Simulation summary

| compound | symmetry | case | functional | remark | result |
|---|---|---|---|---|---|
| atomic Cl adsorbed on Si-terminated CoSi2(111) precovered with 16.1 Si per nm² | - | 1.12 nm² cell | r²SCAN+rVV10//rev-vdW-DF2 | the same calculation in rev-vdW-DF2 missed its lab check on clean surfaces | adsorption energy ΔE_ads (exothermic negative) -3.67 eV; change in adsorbate binding energy from the clean surface (positive = weakened, negative = strengthened) -0.30 eV |
| reactant complex of the gas-phase reaction Si(CH3)3(NHSi(CH3)3) + Si(NH2)(OSiH3)3 → Si(CH3)3(NHSi(OSiH3)3) + Si(CH3)3(NH2) | - | singlet; second reactant: a molecular model of an amino group on oxide; surface modeled: silicon oxynitride | ωB97M-V//ωB97X-D3(BJ) | not checked against measurements | enthalpy at 298 K with respect to the infinitely separated reactants -31.4 kJ mol⁻¹ |
| the gas-phase reaction TaEt5 + HF → TaEt4F + C2H6 | - | - | transition-state theory on ωB97M-V//PBE0-D3(BJ) | not checked against measurements; the reactants first form a complex; the barrier from the reactants' complex may be much higher | log10(k_obs/s⁻¹) under pseudo-first-order conditions, 100 Pa co-reactant, 200 °C 3.2; log10(k_obs/s⁻¹) under pseudo-first-order conditions, 100 Pa co-reactant, 300 °C 3.0; log10(k_obs/s⁻¹) under pseudo-first-order conditions, 100 Pa co-reactant, 400 °C 2.9 |
| clean Ru(0001) | - | ordered monolayer of the carboxylic acid C12H24O3 (R-COOH → RCOO* + ½ H2, R = 11-hydroxyundecyl), 4.54 molecules per nm², 2 per cell | r²SCAN+rVV10 on rev-vdW-DF2 geometries | this kind of calculation missed its lab check; such changes were mostly too negative | work function shift relative to the uncoated surface -1.90 eV |
| atomic I adsorbed on Al-terminated Al3Ta(110) | - | - | RPBE//rev-vdW-DF2 | the same calculation in rev-vdW-DF2 missed its lab check | adsorption energy ΔE_ads (exothermic negative) -2.50 eV; formation energy with HI(g) and H2(g) as reference states -1.46 eV |
| isolated Mo adatom on Cu(111) with 25% Sb in the top layer | - | - | RPBE | not checked against measurements; functionals disagree on its spin; the added element's arrangement is assumed | lowest hopping diffusion barrier 0.229 eV |
| a-GaZnO (Ga:Zn = 1:1) | - | O atom (bonded to 3 Ga; 2.42 Å from the defect) at an O vacancy holding two H (charge +2; as one H on metal and a hydroxyl; the missing O was bonded to 2 Ga and 2 Zn; nearest metals Ga at 1.8 Å, Zn at 2.6 Å, Zn at 2.9 Å, Ga at 3.0 Å and Zn at 3.1 Å) | LAK on r²SCAN geometries | such values missed their lab check; a learned potential made the glass | oxygen-17 quadrupolar coupling C_Q 4.74 MHz |
| amorphous In2O3 | - | O atom (bonded to 4 In; 3.55 Å from the defect) at an O vacancy holding one H (charge +1; as H on metal; the missing O was bonded to 3 In; nearest metals In at 2.0 Å, In at 2.2 Å, In at 2.5 Å, In at 3.2 Å and In at 3.7 Å) | HSE06 on r²SCAN geometries | such values missed their lab check; a learned potential made the glass | oxygen-17 quadrupolar coupling C_Q 2.56 MHz |
| amorphous indium gallium zinc oxide with an atomic ratio of In:Ga:Zn = 1:3:2 | - | Zn atom (bonded to 4 O; 3.96 Å from the defect) at an O vacancy holding one H (charge +1; as H on metal; the missing O was bonded to 3 Ga and 1 Zn; nearest metals Ga at 1.8 Å, Ga at 2.2 Å, Ga at 2.3 Å, Zn at 2.3 Å and Ga at 2.9 Å) | r²SCAN | such values missed their lab check; a learned potential made the glass | nuclear quadrupole coupling constant C_Q of ⁶⁷Zn 23.0 MHz; ηQ 0.55 |
| AlN | F-43m, cubic | S_N at the (111) intrinsic stacking fault, charge +1 | HSE06 on r²SCAN geometries (VASP) | not checked against measurements; uncertain by about 0.02 eV from the potential step across the fault | dopant segregation energy at the site closest to the fault plane, taken from the side of the polar fault with the lower dopant energy, negative values meaning segregation is favored 0.508 eV; minimum segregation energy over sites near the planar fault, for the side of the polar fault on which the defect has the lower energy, negative if bound to the fault -0.085 eV |
| bare, distorted (100) surface of cubic TaN | - | N atom (in C3H10NSi; bonded to H and Si, and to Ta of the surface) of reacted SiMe3(NHSiMe3) (split into C3H10NSi (on Ta) and C3H9Si (on Ta)), coverage 0.65 per nm² | r²SCAN on r²SCAN+rVV10 geometries | the thin slab distorts; the surface is metastable, as it has a lower form; other products may be lower | ground-state Bader charge of N -1.72 e; Bader charge of N with the core hole (hole charge included) -1.45 e; adsorbate's uptake of Bader electrons in response to core ionisation (overstates the charge transfer) 0.51 |
| F_O defect in amorphous Ga2O3 | - | at an O site originally bonded to Ga at 1.83 Å, Ga at 1.90 Å, Ga at 1.93 Å, Fermi level at the conduction band minimum, against ½F2 and ½O2 | r²SCAN | a learned potential made the glass; not checked against measurements; one site in one model | formation energy in charge state +1 0.28 eV |
| r-TiO2 (rutile phase) | - | (111) film strained 50% of the way to the lattice of RhO2, space group Imma | PBEsol | not checked against measurements | ΔE_strain relative to the unstrained structure 6.6 meV per formula unit; ½(σ11 + σ22) in the film plane (positive when tensile) -2.4 GPa; in-plane misfit strain from the basal lattice constant (tensile positive) -1.37 %; c-parameter misfit strain imposed on the film plane (+ tensile, − compressive) 2.39 % |
| Cl atom elimination from SiCl2Br upon gas-phase electron capture to leave the SiClBr⁻ anion | - | - | CCSD(T)//ωB97X-D3(BJ) | not checked against measurements | thermochemical threshold Eth(0 K) 1.48 eV |
| B interstitial at the (110) twin boundary of MnP-type NiSi | - | 1.47 solute atoms per nm² | PBEsol | not checked against measurements | most-stable-site segregation energy, bulk NiSi same-site reference, negative when bound -0.37 eV |
| reaction Al(MeCp)Cl* → Al(MeCp)* + Cl* on Al/Sc-terminated Al3Sc(111) | - | - | r²SCAN+rVV10//rev-vdW-DF2 | this method puts whole depositions too far uphill | reaction energy E_rxn, non-interacting separate adsorbates -0.27 eV |